Formula & Symmetry & Functional & Result \\
\hline
VRuAuZn & F-43m & HSEsol & density of states within about 0.2 eV of the Fermi level 0.116 states/eV per atom; spin polarisation near the Fermi level 8.58 %; largest spin moment on one atom 1.716 μB \\
Ti3WN2 & Imma & HSE06 & formation energy -1.09 eV per atom \\